Computed values

Formula & Space group & Case & Theory & ω at 50% κph accumulation [1/cm] & ω at 90% κph accumulation [1/cm] \\
\hline
Nb₂S₉ & #2 & at a temperature of 600 K & r2SCAN+rVV10 & 36 & 105 \\
Ta₄Ir₅Sb₅ & #82 & at a temperature of 600 K & r2SCAN meta-GGA & 49 & 110 \\